{"formula": "ordered PbS0.5Se0.5", "sg": "Pm", "case": "N-on-S substitution (N_S) (site 2 of 3), 1 in 6", "xc": "r2SCAN meta-GGA", "remark": "doubtful: it includes the strain energy of another functional's geometry", "substitution energy [eV]": 3.7}
{"formula": "Sr2Pd2Ag(100)", "sg": "P4/mbm", "case": "7.4 Å film", "xc": "SevenNet-l3i5 (machine-learned potential)", "specific surface energy [J/m^2]": 0.5}
{"formula": "IrRhCuSi", "sg": "F-43m", "case": "neutral Ir vacancy (V_Ir), 32-atom cell, from the pure elements", "xc": "DFT (PBEsol)", "defect formation enthalpy ΔHf [eV]": 1.0}
{"formula": "Ir", "sg": "I4/mmm", "case": "substitutional Nb (Nb_Ir), 1 in 36", "xc": "DFT-LDA", "remark": "doubtful: it includes the strain energy of another functional's geometry", "substitution energy [eV]": -2.2}
{"formula": "Ti5P3", "sg": "P6_3/mcm", "case": "neutral Ti vacancy (V_Ti) (5-fold site), 32-atom cell, P-rich", "xc": "TM", "remark": "doubtful: it includes the strain energy of another functional's geometry", "defect formation enthalpy ΔHf [eV]": 0.7}
{"formula": "Au2AsPO8", "sg": "C2", "xc": "N12", "remark": "doubtful: it relaxed to a cell whose proportions differ from the given one's by over 8%", "one-third of the trace of the high-frequency dielectric tensor": 3.995, "static refractive index n(0) averaged over directions": 1.999}
{"formula": "SrCo3Rh2P2", "sg": "Cm", "xc": "r2SCAN meta-GGA", "mean nearest-neighbour distance of Rh [Å]": 2.275, "mean nearest-neighbour distance of Co [Å]": 2.211}
{"formula": "ordered GaAs0.375Sb0.625", "sg": "P1", "case": "Bi-on-Sb substitution (Bi_Sb) (site 5 of 5), 1 in 10", "xc": "r2SCAN meta-GGA", "DOS near EF (about ±0.4 eV) [states/eV per atom]": 0.038}
{"formula": "ordered In0.25Al0.75P(010)", "sg": "Cm", "case": "5.9 Å film", "xc": "r²SCAN+D4", "E_vac − E_CBM [eV]": 4.3}
{"formula": "Cd2AlIn3O8", "sg": "R-3m", "xc": "HSE06 hybrid DFT", "mass per unit volume [g/cm3]": 6.632, "mean nearest-neighbour (NN) spacing [Å]": 2.059, "unit cell dimension a [Å]": 6.414, "c lattice constant [Å]": 15.27, "average nearest-neighbor distance around In (CN = 6) [Å]": 2.168, "average nearest-neighbor distance around Al (CN = 6) [Å]": 1.978}
{"formula": "SnMoO4", "sg": "I4_1md", "case": "W-on-Mo substitution (W_Mo), 1 in 4", "xc": "r2SCAN meta-GGA", "remark": "not the ground state", "largest local spin magnetic moment μ_spin [μB]": 1.621}
{"formula": "TiV3C2AsP", "sg": "Cm", "xc": "r2SCAN meta-GGA", "volume per atom [Å³ per atom]": 12}